According to PBE+rVV10L, W2Mo2STe7 (space group Pm) has a density of states within about 0.4 eV of the Fermi energy of 0.347 states/eV per atom.
At the r2SCAN+D3(BJ) level, BiSbTe3 (space group R3m) shows a me* of 0.12 m₀.
At the PET-OMat-S (machine-learned potential) level, Mn4S5O3 (space group Pm) (remark: not the ground state) shows a compression modulus of 45 GPa.
According to LDA, the point defect Si_W^{×} in C11b tungsten disilicide (27-atom simulation cell) has a density of states within about 0.4 eV of the Fermi energy of 0.229 states/eV per atom.
At the PET-OMat-S (machine-learned potential) level, the (11-20) surface of In3Ga2P2As3 (space group R3m) (8.2 Å thick) shows a γ_surf of 0.5 J m-2.
At the PBEsol level, the point defect W_Mo (site 2 of 2) in Hf2Nb2Mo2C5 (space group Cm) (16.7% W substitution) shows a density of states within about 0.4 eV of the Fermi energy of 0.346 states/eV per atom.
According to HSEsol, the (001) surface of β-TaNO (space group P21/c) (5.1 Å film) has an ionization energy of 7.7 eV.
At the LDA level, WGeSi (space group I4mm) shows a calculated E_gap of 0.0 eV.
At the PBE+D3 level, Ba3Sr2CdO6 (space group Pmmm) (remark: doubtful: it includes the strain energy of another functional's geometry) shows an E_f of -2.3 eV/atom.
According to PBEsol+D3(BJ), the point defect Al_Si (site 2 of 2) in Mg4SnSi3N8 (space group C2) (1-in-6 replacement) has a cell spin magnetic moment of 0.933 μB and a largest single-site spin moment (m_max) of 0.095 μB.
At the HSE06 level, a freestanding sheet of FeNiI4 (space group P21/m) (thickness 1 layer) shows a net spin moment of 1.0 μ_B/atom.
According to PBE, the (11-20) surface of HfWN2 (space group P-6m2) (5.9 Å thick) has a density of states within about 0.2 eV of the Fermi energy of 0.685 states/eV per atom.
According to LDA, the (010) surface of HfSnO4 (space group Cmmm) (10.2 Å thick) (remark: doubtful: it includes the strain energy of another functional's geometry) has a γ_surf of 1.6 J m-2.
According to PBE, SnSb (space group I-4m2) has an E_f of 0.0 eV/atom.
According to r2SCAN, the (110) surface of V (space group Im-3m) (12.7 Å film) has a density of states within about 0.2 eV of the Fermi energy of 1.599 states/eV per atom.
At the r2SCAN+SOC level, the (100) surface of ThPt2Si2 (space group P4/nmm) (8.5 Å thick) (remark: doubtful: it includes the strain energy of another functional's geometry) shows a γ_surf of 1.6 J m-2.
At the PET-MAD-S 1.6 (machine-learned potential) level, the point defect V_N^{×} (next to 4 Ge) in Ge5SiN8 (space group R-3m) (28 atoms per supercell, pure elements as reference) shows a ΔEf of 2.6 eV.
At the BLYP level, the (010) surface of SnGeO4 (space group Cmmm) (6.6 Å thick) (remark: doubtful: it includes the strain energy of another functional's geometry) shows a γ_surf of 0.5 J m-2.
At the PBEsol level, niobium dioxide (space group I41/a) shows an E_f of -2.7 eV/atom. When NbO2 (α, I41/a) is measured, the formation enthalpy is -795.3 kJ/mol, or -2.748 eV/atom (298 K).
According to r2SCAN, the (11-20) surface of Ga2Al3As4Sb (space group R3m) (4.1 Å thick) has a conduction band minimum below the vacuum level of 3.7 eV.
At the PET-OMAD-S (machine-learned potential) level, Sc5AlN6 (space group C2/m) shows a compression modulus of 205 GPa.
At the r2SCAN level, the (010) surface of InGaAlP3 (space group Imm2) (4.0 Å thick) shows a conduction band minimum below the vacuum level of 3.7 eV.
At the PBE level, the (010) surface of Ti2SiTe6 (space group C2/m) (7.3 Å thick) shows a conduction band minimum below the vacuum level of 4.8 eV.
At the MACE-MPA-0 (machine-learned potential) level, Ga3AlAs3Sb (space group Cm) shows a lowest zone-center optical phonon frequency (negative if imaginary) of 53.20 cm-1.
At the WC level, a neutral Mg vacancy (site 1 of 2) in Mg3ZnO4 (space group R-3m) (32-atom cell, from the pure elements) (remark: doubtful: it includes the strain energy of another functional's geometry) shows a ΔEf of 8.2 eV.
According to PBE, the (010) surface of YCoC2 (space group Amm2) (4.5 Å thick) (remark: doubtful) has a density of states within about 0.2 eV of the Fermi energy of 0.306 states/eV per atom.
According to PBEsol, the (010) surface of PdPt2Co3O6 (space group C2/m) (8.4 Å thick) has a density of states within about 0.2 eV of the Fermi energy of 0.517 states/eV per atom, an electron spin polarization in an energy window around EF of -20.70 % and a largest single-site spin moment (m_max) of 1.481 μB.
At the LDA level, the point defect V_N^{×} in AlBN2 (space group P-4m2) (-1.2% biaxial strain in the (001) plane, 64-atom supercell) shows an average nearest-neighbor outward relaxation at the defect site of 0.018 Å and a largest atomic shift in the host crystal of 0.259 Å.
At the PBEsol level, Zn substituting for Cu in CuInO2 (space group C2/m) (under +0.75% of biaxial strain in the (11-20) plane, 1 in 9) shows an energy of substitution of -0.4 eV.
At the PBE level, the (10-10) surface of delta′-niobium nitride (10.3 Å thick) shows a nearest-neighbor distance averaged over all atoms of 2.169 Å, a slab thickness d between the centres of the outermost atoms of 9.081 Å and a min. internuclear distance of 2.134 Å.
According to PBEsol, the (100) surface of TiNiSi2 (space group Pmn21) (5.7 Å film) has a density of states within about 0.2 eV of the Fermi energy of 0.749 states/eV per atom.
At the r2SCAN level, MgZnGe2O6 (space group R3) shows an E_f of -2.1 eV/atom.